rev-vdW-DF2 gives phosphorus substituting for sulfur (P(S)) (site 3 of 4) in PtSSe [P3m1, #156] (doped with 25% phosphorus) a density of states N(E) averaged over approximately E_F ± 0.4 eV of 0.256 states/eV per atom.

DFT-PBEsol predicts that ZrTa₃W₈ [P3m1, #156] has a density of states N(E) averaged over approximately E_F ± 0.4 eV of 0.744 states/eV per atom, a Voigt–Reuss–Hill shear modulus of 83.32 GPa, a VRH-averaged elastic modulus E of 225.6 GPa, a highest phonon frequency at q = 0 for the cell used in the calculation of 278.5 cm⁻¹, an alloy formation enthalpy from the P63/mmc parent compounds TaW₂ and ZrW₂ of -1.893 meV per atom and a ν (Hill average) of 0.354.

DFT-PBEsol gives gadolinium substituting for yttrium (Gd(Y)) in MgY₂Ag₅ [I4/mmm, #139] (1 of 8 replaced) a density of states N(E) averaged over approximately E_F ± 0.4 eV of 0.634 states/eV per atom, a spin polarization near the Fermi level of -9.39 %, a net spin magnetic moment per cell of 7.204 μ_B and a largest local magnetic moment (spin contribution) of 7.049 μ_B.

PBEsol+D3 gives the neutral chlorine vacancy (V(Cl)) in tetragonal BiOCl (calculated in a cell of 24 atoms) (remark: doubtful: the moment doesn't fit the electron count, so bands are partly filled on this k-mesh) a computed widest band gap in the vicinity of the Fermi level of 2.241 eV and a computed energy gap between occupied and unoccupied states of 0.000 eV. In experiments on undoped BiOCl (P4/nmm), the band gap is 3.4 eV.

DFT-PBEsol gives a (112̄0)-oriented surface of HfPo [P6₃/mmc, #194] (3.7 Å thick film) a surface energy of 0.8 J m-2.

DFT (r2SCAN) predicts that the (10-11) surface of Ti2Cr2C3 [R-3m] (10.1 Å film) (remark: doubtful: the reference from which the result counts may be unsound) has a surface energy of 2.6 J m-2.

DFT-PBEsol gives W substituting for Cd in zinc-blende CdTe [F-43m] (1 in 16) (remark: doubtful) a substitution energy of 4.6 eV.

DFT (r2SCAN) predicts that a (101̄1)-cut slab of Ti₂Ta (≈9-Å-thick layer) has a density of states N(E) averaged over approximately E_F ± 0.2 eV of 1.622 states/eV per atom.

SevenNet-l3i5 (machine-learned potential) gives K₃Ba₆BiSb₂O₃ [C2/m, #12] a polycrystalline transverse sound velocity of 1.802 km/s and a θ_D from the mean sound velocity of 189.1 K.

DFT-PBEsol gives neutral cadmium on the tellurium site (Cd(Te)) (site 1 of 5) in MgCd₅STe₅ [P3m1, #156] (calculated in a cell of 36 atoms) a computed widest band gap in the vicinity of the Fermi level of 0.667 eV and a computed energy gap between occupied and unoccupied states of 0.000 eV.

hybrid DFT (HSE06) gives C substituting for P in a sheet of CaPS3 (1 in 6) an a of 6.542 angstrom, a geometric thickness (center to center of the outermost atoms) of 3.365 angstrom and a relative variation of the area per atom of -0.554 %.

DFT (LDA) gives a (010)-oriented surface of Cd₄HgSeTe₄ [Cm, #8] (6.8 Å thick film) a VBM depth below vacuum of 5.3 eV.

TM gives a neutral Zn-on-Hg antisite in HgZnS2 [R3m] (28-atom cell, from the pure elements) (remark: doubtful: it includes the strain energy of another functional's geometry) a formation enthalpy of -1.4 eV.

HSE12 predicts that lutetium substituting for scandium (Lu(Sc)) (site 1 of 3) in Sc₅RuAu₄ [P4/mmm, #123] (doped with 10% lutetium) has a density of states N(E) averaged over approximately E_F ± 0.4 eV of 0.431 states/eV per atom.

DFT (r2SCAN) gives chlorine substituting for oxygen (Cl(O)) (next to 2 Mg, 2 V and 2 Zn) in Mg₆VZnO₈ [P4/mmm, #123] (doped with 6.25% chlorine) (remark: doubtful: the moment doesn't fit the electron count, so bands are partly filled on this k-mesh) a net spin magnetic moment per cell of 6.227 μ_B and a largest local magnetic moment (spin contribution) of 2.324 μ_B.

AM05 predicts that neutral silver on the platinum site (Ag(Pt)) (next to 2 Ag, 2 Hf and 8 Pt) in HfPt₆Ag [P4/mmm, #123] (calculated in a cell of 32 atoms) has a density of states N(E) averaged over approximately E_F ± 0.4 eV of 0.749 states/eV per atom.

DFT-PBEsol predicts that indium substituting for aluminum (In(Al)) (7-fold site) in Sr₃Au₂Al₇ [C2/m, #12] (1 of 21 replaced) has a density of states N(E) averaged over approximately E_F ± 0.4 eV of 0.424 states/eV per atom.

DFT (r2SCAN) predicts that Y₆In₂C [Fm3̄m, #225] has a cell volume per atom of 26 Å³ per atom.

DFT (LDA) predicts that a (100)-oriented surface of Cd₄ZnS₄Te [I4̄m2, #119] (6.2 Å thick film) has a computed electronic band gap of 1.0 eV.

DFT (LDA) predicts that InAl₂BP₄ [Amm2, #38] has a computed widest band gap in the vicinity of the Fermi level of 0.529 eV and a computed energy gap between occupied and unoccupied states of 0.529 eV.

DFT-PBEsol gives zirconium substituting for platinum (Zr(Pt)) in orthorhombic PtSi (1 of 16 replaced) a substitution energy of 0.8 eV.

hybrid DFT (HSE06) gives a (110)-oriented surface of Fr₂NbBr₆ [Fm3̄m, #225] (3.8 Å thick film) an E_vac − E_F of 4.3 eV.

DFT (r2SCAN) predicts that a (112̄0)-oriented surface of PtNi₂Si₃ [R3m, #160] (7.4 Å thick film) (remark: doubtful: the cells may differ in a second way, such as a distortion that only some of them made, so their differences needn't come from the stated change) has a separation of the film's two opposite outermost atomic planes of 6.549 angstrom.

DFT (r2SCAN) predicts that the neutral barium vacancy (V(Ba)) in Ba₂ZrSnO₆ [P4/mmm, #123] (30-atom supercell, elemental reference states) has a formation enthalpy of 9.9 eV.

hybrid DFT (HSE06) predicts that a (101̄1)-cut slab of Au₃SnBi₃ (thickness: approx. 14 Å, indexing: ordered cell, substitution: Sb for outermost Bi) has an E_vac − E_F of 4.4 eV.

PBEsol+DMFT gives a (001)-oriented surface of YNiGa₂ [Cmcm, #63] (6.6 Å thick film) a largest local d moment surviving at long times in the paramagnet of 0.036 μ_B, a maximum equal-time d-shell moment of 1.010 μ_B and a quasiparticle mass enhancement 1/Z of 1.064.

DFT (LDA) predicts that a (110)-oriented surface of RuPdGa₂ [Fm3̄m, #225] (6.4 Å thick film) (remark: doubtful) has a density of states N(E) averaged over approximately E_F ± 0.2 eV of 0.576 states/eV per atom.

DFT-PBEsol gives a (001)-cut slab of RhPt₂Bi₄ (thickness: approx. 12 Å, indexing: ordered cell, substitution: As for outermost Bi) an E_vac − E_F of 4.9 eV.

HSE06+D3 gives a two-dimensional (2D) nanosheet of Al₂Te₅ [C2/m, #12] (2L) a computed electronic band gap of 1.7 eV.

HSE06+D3(BJ) gives a two-dimensional (2D) nanosheet of PtTa₂Se₆ [C2/m, #12] (2L) a density of states N(E) averaged over approximately E_F ± 0.2 eV of 0.140 states/eV per atom.

mTASK predicts that the (010) surface of ZnTiO3 [Cmc21] (20.5 Å film) has a VBM depth below vacuum of 5.9 eV.

DFT-PBEsol predicts that a (100)-oriented surface of NdSF [P4/nmm, #129] (3.9 Å thick film) has a mean nearest-neighbour distance of 2.496 angstrom, a separation of the film's two opposite outermost atomic planes of 2.919 angstrom and a shortest interatomic distance of 2.406 angstrom.